With HSE, we obtain for KNa2P3O9 (space group P-1) a theoretical minimum direct band gap of 7.18 eV and a theoretical band gap with SOC of 7.16 eV. Calculations on Pu3Cl7F (space group Cm) with HSE yield a theoretical minimum direct band gap of 0.19 eV. Calculations on C14H24Cu2O22 (space group P-1) with HSE yield a theoretical minimum direct band gap of 4.45 eV. Calculations on Li3Sc3ZrSe8 (space group R-3m) with HSE yield a theoretical minimum direct band gap of 1.66 eV, a theoretical band gap with SOC of 1.50 eV and a theoretical smallest same-k valence-to-conduction gap with SOC of 1.50 eV.